DFT results

At the r2SCAN level, LaAg5 (P6/mmm) shows a reflectivity at 450 nm of 52 %, a reflectivity at 550 nm of 57 %, a reflectivity at 633 nm of 60 % and a reflectivity at 650 nm of 61 %.
According to r2SCAN, orthorhombic Sr₂Ir₂ZnGa (Ibam) has a (ρλ)_max (worst transport axis) of 132 ×10⁻¹⁶ Ω m².
According to r²SCAN + spin-orbit coupling, BaLu6Ge7O24 (P21/m) has a valence-band spin-splitting energy of 0.00 meV, a coefficient α of the SOC-induced valence-band spin splitting of 0.00 eV Å, a SOC-induced conduction-band spin splitting of 0.00 meV and a conduction-band spin-splitting constant α of 0.00 eV Å.
According to r²SCAN+rVV10 shifted to the HSE06 gap, monoclinic KNaNpSe₃ (P2₁/m) has a static refractive index n(0) of 2.35, an electronic dielectric constant of 5.54, a n(589 nm) of 2.71, a long-wavelength Δn of 0.241, a birefringence Δn at 589 nm of 0.545 and a direct absorption onset at α = 1 μm⁻¹ of 1.95 eV.
At the r2SCAN level, CsIrTaO6 (Imma) shows a separation of the two highest valence bands in the VBM spin channel of 0.02 eV.
At the HSE06 level, tetragonal titanium monotelluride (P4/nmm) shows a computed band gap of 0.00 eV.
According to r²SCAN+rVV10, rhombohedral Rb₄KCe₃Se₈ (R3̄m) has a mean Bader charge on rubidium atoms of 0.79 e, a mean Bader charge on potassium atoms of 0.77 e, a mean Bader charge on cerium atoms of 1.87 e and a mean Bader charge on selenium atoms of -1.19 e.
At the r²SCAN+rVV10 level, Ru2I5Br (Amm2) shows a mean Bader charge on ruthenium atoms of 0.51 e, a mean Bader charge on iodine atoms of -0.14 e and a mean Bader charge on bromine atoms of -0.32 e.
At the r²SCAN+rVV10 level, orthorhombic ordered Cs₀.₂K₀.₈I (Immm) shows an electron effective mass of 0.35 mₑ.
According to r2SCAN, orthorhombic hafnium diarsenide (Pnma) has an unscreened plasma frequency of 1.55 eV, an rms Fermi velocity ⟨v_F²⟩^(1/2) of 4.41 ×10⁵ m/s, an interconnect figure of merit ρλ of 99.8 ×10⁻¹⁶ Ω m², an ω_p,min of 1.10 eV, a highest plasma frequency ω_p in any direction of 1.81 eV and a resistivity–mean free path product along the best axis of 66.2 ×10⁻¹⁶ Ω m².
According to r2SCAN, monoclinic YZrCu (C2/m) has a computed band gap of 0.00 eV.
According to r²SCAN shifted to the HSE06 gap, hexagonal LiMg₂RuH₇ (P6₃/mmc) has a direct absorption onset at α = 1 μm⁻¹ of 4.85 eV, a computed excess of the optical onset over the energy gap of 0.30 eV, a direct absorption onset at α = 10 μm⁻¹ of 5.36 eV, a direct absorption coefficient at 589 nm of 0.00 per μm and an ideal solar conversion efficiency of a 0.5 micron thick PV cell without phonon-assisted absorption of 0.0 %.